DFT results

- Zr2BSe in R-3m: r2SCAN interband imaginary permittivity ε″ at 3 eV 14, interband imaginary permittivity ε″ at 5 eV 9.5
- Ba2Ag3GaAl4 in P-4m2, #115: r2SCAN interband imaginary permittivity ε″ at 3 eV 9.8, interband imaginary permittivity ε″ at 5 eV 5.5
- La2MgPd4Al3 in P-4m2: r2SCAN interband imaginary permittivity ε″ at 0.5 eV 100, interband imaginary permittivity ε″ at 0.75 eV 52, interband imaginary permittivity ε″ at 1 eV 30, interband imaginary permittivity ε″ at 1.25 eV 22, interband imaginary permittivity ε″ at 1.5 eV 16, interband imaginary permittivity ε″ at 2 eV 11
- Ti2Ru5AlB2 in P4/mbm, #127: r2SCAN interband imaginary permittivity ε″ at 3 eV 25, interband imaginary permittivity ε″ at 5 eV 9.9
- IrPd3B2 in Pm: r2SCAN interband imaginary permittivity ε″ at 0.5 eV 55, interband imaginary permittivity ε″ at 0.75 eV 29, interband imaginary permittivity ε″ at 1 eV 17, interband imaginary permittivity ε″ at 1.25 eV 17, interband imaginary permittivity ε″ at 1.5 eV 18, interband imaginary permittivity ε″ at 2 eV 17
- LaRh2Al9 in P6/mmm, #191: r2SCAN interband imaginary permittivity ε″ at 0.5 eV 44, interband imaginary permittivity ε″ at 0.75 eV 23, interband imaginary permittivity ε″ at 1 eV 23, interband imaginary permittivity ε″ at 1.25 eV 28, interband imaginary permittivity ε″ at 1.5 eV 40, interband imaginary permittivity ε″ at 2 eV 36
- BaSrIn2 in Fm-3m, #225: r2SCAN interband imaginary permittivity ε″ at 0.5 eV 53, interband imaginary permittivity ε″ at 0.75 eV 21, interband imaginary permittivity ε″ at 1 eV 15, interband imaginary permittivity ε″ at 1.25 eV 17, interband imaginary permittivity ε″ at 1.5 eV 17, interband imaginary permittivity ε″ at 2 eV 15
- Ca6Mg23 in Fm-3m, #225: r2SCAN interband imaginary permittivity ε″ at 3 eV 3.9, interband imaginary permittivity ε″ at 5 eV 1.7